DFT results

## Ca₄RhPd₂ (R3̄m, No. 166)
r2SCAN meta-GGA results
formation energy: -0.50 eV per atom

## MgGaAlTe₃Se (P1, No. 1)
r2SCAN+rVV10 results
formation energy: -0.72 eV per atom

## La₄Co₃O₉ (Pnma, No. 62)
r2SCAN+U results
formation energy: -2.80 eV per atom

## Sn4Sb2P (R-3m)
r2SCAN+rVV10 results
formation energy: 0.00 eV per atom

## BaPd4Ge (C2/m)
r2SCAN meta-GGA results
formation energy: -0.51 eV per atom

## CaAg₂Ge (Cmc2₁, No. 36)
r2SCAN meta-GGA results
formation energy: -0.31 eV per atom

## K4Si(P2S6)2 (C2/c)
r2SCAN+rVV10 results
formation energy: -0.84 eV per atom

## Ba₄OS₃ (Pmm2, No. 25)
r2SCAN+rVV10 results
formation energy: -2.46 eV per atom

## Ba₂LaBiO₆ (R3̄, No. 148)
r2SCAN meta-GGA results
formation energy: -2.60 eV per atom

## cadmium selenite (P2₁/c, No. 14)
r2SCAN meta-GGA results
formation energy: -1.12 eV per atom
observed: CdSeO3 (phase not stated): formation enthalpy -137.5 kcal/mol (298 K)

## C₁₄H₁₀Cl₂O₂ (P1̄, No. 2)
r2SCAN+rVV10 results
formation energy: -0.17 eV per atom

## Ti₂PtSi₂ (P4/mbm, No. 127)
r2SCAN meta-GGA results
formation energy: -0.94 eV per atom

## NbWMo₂ (P4/mmm, No. 123)
r2SCAN meta-GGA results
formation energy: -0.09 eV per atom

## Ag₃Bi₃InS₈ (R3̄m, No. 166)
r2SCAN meta-GGA results
formation energy: -0.36 eV per atom

## Sr₃Pd₈Zn (R3m, No. 160)
r2SCAN meta-GGA results
formation energy: -0.53 eV per atom

## LaSc₂NiIr₂Sn₃ (Amm2, No. 38)
r2SCAN meta-GGA results
formation energy: -0.73 eV per atom

## BaAgZnGa₂ (I4̄m2, No. 119)
r2SCAN meta-GGA results
formation energy: -0.35 eV per atom

## Cs₂EuV₄O₁₂ (P4/mmm, No. 123)
r2SCAN meta-GGA results
formation energy: -2.70 eV per atom

## RbNa₂RhH₆ (P3̄m1, No. 164)
r2SCAN meta-GGA results
formation energy: -0.37 eV per atom

## Li₃CuU₂Se₆ (P1̄, No. 2)
r2SCAN meta-GGA results
formation energy: -1.34 eV per atom

## NaMgVCl₆ (P3̄1c, No. 163)
r2SCAN+U results
formation energy: -1.85 eV per atom

## TmRh₄Ge₂ (Pnma, No. 62)
r2SCAN meta-GGA results
formation energy: -0.83 eV per atom

## Li3Pr2(BO3)3 (P21/c)
r2SCAN meta-GGA results
formation energy: -2.92 eV per atom

## NaNpPo2 (R-3m)
r2SCAN+rVV10 results
formation energy: -1.06 eV per atom